Ta-doped β-Ga2O3 (C2/m, 8.33% of Ga sites substituted, 3.2×10²¹ cm⁻³), neutral dopants periodically arranged on C_s sites with 6-fold oxygen coordination, undoped lattice constants from r2SCAN, SOC omitted
functional: HSE06 on r²SCAN geometries
remark: not checked against measurements; dopant states pin the Fermi level, so the carrier count is an estimate
ε_F − ε_c: 1.489 eV

H2O2 adsorbed on Rh(111) precovered with 11.9 O per nm², 1.01 nm² cell
functional: rev-vdW-DF2
remark: this method missed its lab check on clean surfaces; an adsorbed state may be short-lived
shift in adsorption energy vs. the clean surface (positive if weaker): -0.02 eV

bare (-111)-oriented monoclinic ZrO2 surface, ordered monolayer of the thiol C11H25NS (R-SH → RS* + H*, R = 11-aminoundecyl, H* on a surface anion), 4.51 molecules/nm², 2 per cell
functional: r²SCAN+rVV10 on rev-vdW-DF2 geometries
remark: not checked against measurements; protons moved, so the layer isn't quite the equation's product
per-molecule reaction energy ΔE_r (from the uncoated surface and gaseous reactant, ΔE_r < 0 favorable): -2.22 eV

gold interstitial in amorphous Ti37Al27C36, inserted into the largest voids, then relaxed, average over sites
functional: RPBE on r²SCAN geometries
remark: not checked against measurements; a learned potential made the glass; an estimate, as the glass settled further at some sites
solution energy relative to bulk Au: -0.26 eV

α-alumina, N-C pair (N_O–C_O), charge +2, C1 symmetry, atom: the defect's C, with 1 N, 1 O and 3 Al as neighbours
functional: r²SCAN
on-site force constant along the stiffest axis (all other atoms fixed): 35.6 eV/Å²
middle eigenvalue of the on-site force-constant matrix with all other atoms held fixed: 19.6 eV/Å²
smallest eigenvalue of the on-site force-constant matrix with all other atoms held fixed: 14.5 eV/Å²

α-cristobalite SiO2(101) with a single-silanol density of 4.9 nm⁻², band of the O-C stretch of CH3 bonded to O (2 modes per cell) at the reacting site after the step O-H* + SiPh(OMe)3 → O-SiPh(OMe)2* + MeOH, cell covering 1.6 square nanometres
functional: r²SCAN+rVV10
remark: such values missed their lab check in r2SCAN+rVV10; the product may have lower forms
lowest harmonic normal-mode frequency within the band: 1079 cm⁻¹
upper end of the band's harmonic frequency range: 1103 cm⁻¹
harmonic frequency (E ⊥ surface): 1103 cm⁻¹
harmonic frequency ω as probed by a surface-parallel IR field: 1087 cm⁻¹

TaN [P-6m2], (11-20) surface, WC-type structure, 16.1 Å slab, with a stepped cut in a cell of 2.88 × 10.17 Å, on one of the slab's two faces, for the N atom 0.97 Å below the outermost atom
functional: r²SCAN
remark: r2SCAN probably overstates the clean faces' magnetism
q_Bader: -1.59 e
d_min(N-Ta): 2.03 angstrom
atomic magnetic moment: 0.01 μ_B

MFM capacitor at V = 0 (film: Pca21 Hf0.5Zr0.5O2 (001), both electrodes: RuO2 (100) with O termination), 8 cation planes thick, ordered alloy, rutile RuO2 strained to fit the film, abrupt single-domain model, polarization counted from cubic fluorite, with 1/2 O removed and 1/2 N added for each outermost cation at its top interface, polarized toward the top interface, at the interface that the polarization points toward
functional: r²SCAN+rVV10
remark: not checked against measurements; an electrode reconstructed; the film became distorted at an interface; the film reconstructed here
maximum protrusion of film oxygen beyond the film's outermost cations: 1.08 angstrom

precursor complex in the gas-phase ligand metathesis of RuHCl3 with BH3 giving RuH2Cl2 and BH2Cl, spin-zero state
functional: ωB97X-D3(BJ)
B-Cl internuclear distance for the bond formed in going from reactants to products: 3.25 angstrom
Mayer bond order (MBO) of the B–Cl bond created during the reaction: 0.00

Si [Fd-3m], interstitial Ag at the Lomer edge dislocation, Burgers vector 1/2⟨110⟩, line along ⟨110⟩, glide plane (001), core structure: 5/7 ring, one defect per 15.4 Å of line
functional: r²SCAN
remark: the crystal between the cell's cores is strongly sheared
shortest interatomic distance to Ag at the core in charge state +1: 2.53 angstrom
net atomic charge of Ag at the dislocation core from Löwdin population analysis, charge state +1: 0.74 e
distance of the lowest-energy site from the dislocation core centre, charge state +1: 0.8 angstrom
excess Voronoi volume of its most stable site in the clean dislocation core, for charge state +1: 8.6 %

In-Ga-Zn oxide (amorphous, 2:1:2 metal atomic ratio), O atom (bonded to 3 In and 1 Zn; 3.89 Å from the defect) at an O vacancy (charge +2; the missing O was bonded to 1 In, 1 Ga and 1 Zn; nearest metals Ga at 1.9 Å, Zn at 2.0 Å, In at 2.6 Å, Ga at 3.3 Å and Ga at 3.3 Å)
functional: r²SCAN
remark: not checked against measurements; a learned potential made the glass; includes a lasting rearrangement of the glass; without the cell's charged background, about 0.2 eV higher per unit of positive charge; with the core hole its sign may differ
initial-state O 1s core-level binding energy shift relative to the O average in the defect-free film: 0.50 eV
initial-state contribution to the O 1s binding energy shift, referenced to the same atom with no defect present: 0.23 eV

α-quartz GeO2 [P3121], interstitial H next to interstitial H, charge 0, C2 symmetry, local vibrational mode: the 2nd highest of 5, a rattling of H2 mixed with its rotation, which is far from harmonic, in a phonon gap
functional: PBEsol at r²SCAN's lattice
remark: its lab check passed, but had no case like this
harmonic frequency: 738 cm⁻¹